Relaxed structures from a DFT study of the aqueous cleavage of the In-N bond of InCl2(H2O)-NH2 (a cluster model of InN) by H3PO4; 3 further explicit waters

They can include metastable forms and fragments. Learned potentials proposed many of the starting structures.

An intermediate (2 Cl, 13 H, 1 In, 1 N, 8 O and 1 P atoms, singlet), relaxed in B3LYP-D4 in a continuum of water:
26
pbc="F F F"
O 0.34 -1.009 2.413
In 0.445 1.092 1.536
Cl 2.069 1.95 3.175
Cl -1.652 1.739 2.613
N 2.006 0.199 0.215
O -0.789 2.096 -1.859
P -1.207 0.658 -1.778
O -0.959 0.22 -0.236
O -2.795 0.517 -1.97
O -0.593 -0.347 -2.697
O -0.856 -2.317 0.413
O 0.543 2.909 0.206
O 0.997 -2.157 -1.479
H -0.137 -1.627 1.797
H -0.122 -1.061 3.266
H 2.303 0.874 -0.496
H 1.693 -0.646 -0.284
H 2.839 -0.054 0.754
H 0.461 -1.539 -2.041
H -3.314 1.165 -1.462
H -1.557 -2.985 0.365
H -1.093 -0.758 -0.045
H 0.155 3.71 0.595
H 0.017 2.708 -0.635
H -0.183 -2.528 -0.286
H 1.387 -2.808 -2.08
